Computed values

[LDA on rescaled PBEsol geometries] copper (221) [Fm-3m], vicinal to (111), no surface reconstruction (remark: not checked against measurements): surface energy σ = 1.99 J m⁻²; vs expt.: Cu (fcc, Fm-3m): mean surface energy = 1.7 J/m²
[r2SCAN + T-matrix and Boltzmann transport] corundum-type gallium oxide, Sn dopant on a Ga site, defect charge +1, conc. 1E20 cm-3, w/o free-carrier scattering, directional avg. (remark: this method missed its lab check on dopants that give free carriers; the defect's scattering is probably a little low): lattice thermal conductivity at room temperature with defect scattering from force-constant changes only = 16.0 W/(m·K)
[DD-RSH-CAM] CuAu-ordered GaAlAs2 [P-4m2], Cr on Al's site, an ordered alloy (remark: this method missed its lab check on levels): FWHM at room temperature of the luminescence from electron capture by a centre of charge 0 = 0.24 eV
[PBEsol] layered Ruddlesden-Popper perovskite Ba2TiO4, (001) film at 0% biaxial strain, space group Fmm2, the ideal Ruddlesden-Popper cell's axes a ≤ b (remark: the same calculation in PBEsol on the r2SCAN+rVV10 structure missed its lab check): optical relative permittivity parallel to a = 5.27, ε_∞ along b = 5.27, ε^∞_cc = 5.03